Computed values

Compound, System, Method, Remark, Nearest-neighbour distance from adsorbate Ru to surface Ru [Å], Shortest adsorbate-to-substrate C–Ru bond distance [Å], Longest Ru-C bond length in the adsorbate [Å], "r_max(C–C), adsorbate-internal bonds [Å]", Intramolecular Ru–H bond length of the adsorbed species [Å], Intramolecular C–H bond length of the adsorbed species [Å]
Ru(CH2CHCHCH2)(PhEt) adsorbed on Ru(0001) precovered with 10.1 H per nm², "1.59 nm² cell, PhEt: ethylbenzene", rev-vdW-DF2, the search may have missed a lower arrangement of the layer, 2.57, 2.17, 2.44, 1.54, 1.82, 1.18